Calculated properties

According to transition-state theory on HSE06-D3(BJ)//r2SCAN+rVV10, the etch step CF3I(g) → CF3 (on 1 Ga) + I (on 1 Ga), where the CF3 is held only through its F, with no bond from its C to the surface (CF3I breaking its C-I bond) on pristine GaN(10-10) (in-plane cell area of 0.99 nm²) (remark: not checked against measurements) has a log10 of the reaction rate per free site in s⁻¹ from the gas phase at 1 Torr and 250 °C of -0.5, a log10 of the reaction rate per free site in s⁻¹ from the gas phase at 1 Torr and 600 °C of 0.9, a log10(k/s⁻¹) for barrier crossing from the adsorbed state at 25 °C of -8.6, a log10(k/s⁻¹) for barrier crossing from the adsorbed state at 250 °C of 1.0 and a log10(k/s⁻¹) for barrier crossing from the adsorbed state at 600 °C of 6.1.